DFT results

## calcium ruthenium carbide (CaRu2C2) (space group I4/mmm, no. 139)
TM results
remark: doubtful: it includes the strain energy of another functional's geometry
E_f: 0.14 eV atom⁻¹